Pd3Cd2Si (space group R-3m) by WC -> electronic density of states near the Fermi level (within about 0.4 eV) 0.287 states/eV per atom
VTiZr4Hf2N4 (space group Imm2) by N12 -> electronic density of states near the Fermi level (within about 0.4 eV) 0.516 states/eV per atom
Al8CoZr2 (space group P4/mmm) by HISS+SOC -> electronic density of states near the Fermi level (within about 0.4 eV) 0.271 states/eV per atom
SnGe2Sb2Te6 (space group R3m) by r²SCAN+rVV10 -> electronic density of states near the Fermi level (within about 0.4 eV) 0.221 states/eV per atom
BaCaZn2Ge2 (space group Imm2) by LDA -> electronic density of states near the Fermi level (within about 0.4 eV) 0.276 states/eV per atom, mixing energy relative to BaZnGe and CaZnGe in the P63/mmc structure 39.08 meV atom⁻¹
NiS (space group Fm-3m) by LDA -> electronic density of states near the Fermi level (within about 0.4 eV) 0.659 states/eV per atom, Γ-point frequency of the computational cell's topmost phonon branch 314.6 1/cm
PtSn2Mo2S10 (space group P-3m1) by PBEsol -> electronic density of states near the Fermi level (within about 0.4 eV) 0.275 states/eV per atom, largest local spin magnetic moment μ_spin 0.000 μ_B
In4AuAgCa6 (space group I4/mmm) by LDA -> electronic density of states near the Fermi level (within about 0.4 eV) 0.519 states/eV per atom
Mn3WMo2Nb3Ta3 (space group Imm2) by PBEsol -> electronic density of states near the Fermi level (within about 0.4 eV) 0.643 states/eV per atom, Voigt–Reuss–Hill shear modulus 101.4 GPa, Hill-averaged Young's modulus 266.9 GPa, Γ-point frequency of the computational cell's topmost phonon branch 255.5 1/cm, mixing energy relative to TaNbMoMn and TaNbWMn in the F-43m structure -0.354 meV atom⁻¹, VRH Poisson's ratio 0.316
NiCoNbSi2 (space group F222) by LDA (VWN) -> electronic density of states near the Fermi level (within about 0.4 eV) 0.652 states/eV per atom, largest local spin magnetic moment μ_spin 0.000 μ_B
RuNiCaGe2 (space group I-4m2) by HSEsol -> electronic density of states near the Fermi level (within about 0.4 eV) 0.263 states/eV per atom
Nb2CrTaV2C6 (space group C2) by PBEsol (remark: not the ground state) -> electronic density of states near the Fermi level (within about 0.4 eV) 0.544 states/eV per atom, spin polarization near the Fermi level 10.54 %, Γ-point frequency of the computational cell's topmost phonon branch 753.2 1/cm, largest local spin magnetic moment μ_spin 1.124 μ_B
Al6Ir2CoTi3 (space group Cmmm), at 5 GPa by PBEsol -> electronic density of states near the Fermi level (within about 0.4 eV) 0.641 states/eV per atom
Mg8Cu2AlZn (space group P422), +1% uniaxial strain along [001], other dimensions held by r²SCAN+D3(BJ) -> electronic density of states near the Fermi level (within about 0.4 eV) 0.335 states/eV per atom
CrTe2 (space group Pa-3) by r2SCAN -> electronic density of states near the Fermi level (within about 0.4 eV) 0.674 states/eV per atom, largest local spin magnetic moment μ_spin 3.457 μ_B
ordered W0.5Mo0.5Si2C3 (space group P3m1) by HSE12s -> electronic density of states near the Fermi level (within about 0.4 eV) 0.218 states/eV per atom